Calculated properties

Crystal, Space group, System, Functional, Remark, Defect formation energy [eV]
HfSnTe4, Cmc21, "neutral Hf vacancy, 36-atom cell, from the pure elements", optB88-vdW, doubtful: it includes the strain energy of another functional's geometry, 3.5
Fe₂CoSn intermetallic, No. 216, "neutral cobalt-on-tin antisite, relative to the pure elements, supercell of 32 atoms", PET-OMat-S (machine-learned potential), -, 0.4
Nb₃MoCo₈ intermetallic, No. 156, "neutral niobium vacancy (next to 12 Co, 1 Mo and 3 Nb), relative to the pure elements, supercell of 36 atoms", r²SCAN+rVV10, doubtful: it includes the strain energy of another functional's geometry, 2.8
ruthenium iridium silicide (Ru₂IrSi₃), No. 123, "neutral ruthenium vacancy, relative to the pure elements, supercell of 24 atoms", r²SCAN, -, 1.5
yttrium silver palladium oxide (YAgPd₆O₈), No. 200, "neutral hydrogen in an interstitial position, relative to the pure elements, supercell of 32 atoms", MS-B86bl, doubtful: it includes the strain energy of another functional's geometry, 0.9
V₂MoAu intermetallic, No. 123, "neutral vanadium-on-molybdenum antisite, relative to the pure elements, supercell of 32 atoms", r²SCAN+D3(BJ)-ATM, -, 0.0
SnCl2, C2/m, "neutral Sn interstitial, 27-atom cell, Cl-rich", LDA, doubtful: it includes the strain energy of another functional's geometry, 4.1
TiTaGe, I4/mmm, "neutral Ta vacancy, 30-atom cell, from the pure elements", r²SCAN+SOC, doubtful: it includes the strain energy of another functional's geometry, 1.4
lithium nickel copper oxide (Li₂NiCuO₄), No. 10, "neutral lithium interstitial, relative to the pure elements, supercell of 32 atoms", PBEsol, -, -1.7
LaCu3Ga4, P4/mmm, "neutral Cu vacancy (5-fold site), 32-atom cell, from the pure elements", r²SCAN, -, 0.9
TaPt2S2Se4, P3m1, "neutral Ta-on-Pt antisite (next to 3 S and 3 Se), 36-atom cell, from the pure elements", LDA, doubtful: it includes the strain energy of another functional's geometry, -0.7
Ba2S, P4/nmm, "neutral Ba vacancy (5-fold site), 24-atom cell, S-rich", PBEsol, -, 0.2
Al₅As₃Se₃, No. 6, "neutral hydrogen in an interstitial position, relative to the pure elements, supercell of 33 atoms", rVV10, doubtful: it includes the strain energy of another functional's geometry, 1.3
indium gallium aluminum arsenide (InGaAl₃As₅), No. 8, "neutral copper in an interstitial position, relative to the pure elements, supercell of 30 atoms", SG4, doubtful: it includes the strain energy of another functional's geometry, 1.6
chromium nickel germanide (CrNiGe), No. 63, "neutral nickel vacancy, relative to the pure elements, supercell of 24 atoms", PBEsol, -, 0.9
cobalt palladium silicide (CoPdSi), No. 129, "neutral silicon-on-palladium antisite, relative to the pure elements, supercell of 24 atoms", r²SCAN, -, 1.2
strontium zinc tin germanide (Sr₂Zn₃SnGe₄), No. 115, "neutral germanium-on-zinc antisite (5-fold site), relative to the pure elements, supercell of 30 atoms", GAM, doubtful: it includes the strain energy of another functional's geometry, 0.6
rubidium manganese selenide (Rb₂Mn₃Se₄), No. 72, "neutral manganese vacancy (site 1 of 2), relative to the pure elements, supercell of 36 atoms", PBEsol, not the ground state, 0.4
titanium molybdenum telluride (TiMo₃Te₈), No. 25, "neutral molybdenum-on-tellurium antisite (site 4 of 4), relative to the pure elements, supercell of 24 atoms", MS-B86bl, doubtful: it includes the strain energy of another functional's geometry, 4.2
Ca₂Zn₃Ga₄Al intermetallic, No. 115, "neutral zinc vacancy (5-fold site), relative to the pure elements, supercell of 40 atoms", PBEsol, doubtful, 0.9
CuIn₂AsTe₂, No. 119, "neutral copper-on-indium antisite, relative to the pure elements, supercell of 30 atoms", HSE06, doubtful: it includes the strain energy of another functional's geometry, 1.8
lanthanum platinum zinc silicide (LaPt₂ZnSi), No. 129, "neutral carbon in an interstitial position, relative to the pure elements, supercell of 30 atoms", HSE06, doubtful: it includes the strain energy of another functional's geometry, 1.7
In₃Ga₂PAs₄, No. 8, "neutral gallium-on-arsenic antisite (site 4 of 4), relative to the pure elements, supercell of 30 atoms", PET-OMat-S (machine-learned potential), -, 1.7
indium gallium aluminum antimonide (In₂GaAlSb₄), No. 6, "neutral antimony vacancy (site 7 of 8), relative to the pure elements, supercell of 32 atoms", HSE06, doubtful: it includes the strain energy of another functional's geometry, 2.7
ScSi₂TaO₈, No. 82, "neutral oxygen interstitial, relative to the pure elements, supercell of 24 atoms", SCAN+rVV10, doubtful: it includes the strain energy of another functional's geometry, 2.6
LaRhPdGa₂ intermetallic, No. 129, "neutral palladium-on-rhodium antisite, relative to the pure elements, supercell of 30 atoms", rev-vdW-DF2, doubtful: it includes the strain energy of another functional's geometry, 0.1
hafnium titanium vanadium nitride (Hf₂Ti₂VN₅), No. 166, "neutral vanadium vacancy, relative to the pure elements, supercell of 40 atoms", r²SCAN, doubtful, 1.6
Ti₂NbSn intermetallic, No. 123, "neutral tin vacancy, relative to the pure elements, supercell of 32 atoms", r²SCAN+SOC, -, 4.2
lanthanum copper aluminum silicide (LaCuAlSi₂), No. 119, "neutral lanthanum-on-aluminum antisite, relative to the pure elements, supercell of 25 atoms", r²SCAN, -, 1.8
indium tin selenide (InSn₃Se₄), No. 123, "neutral selenium vacancy (next to 6 Sn), relative to the pure elements, supercell of 32 atoms", PBEsol, -, 2.0
Au₅Ag₃In₆Sn₂ intermetallic, No. 25, "neutral tin vacancy (next to 1 Ag and 6 Au), relative to the pure elements, supercell of 32 atoms", r²SCAN+SOC, doubtful, 0.9
Ga2NAs, Cm, "neutral Ga vacancy (next to 2 N), 32-atom cell, from the pure elements", r²SCAN+D3(BJ), -, 1.6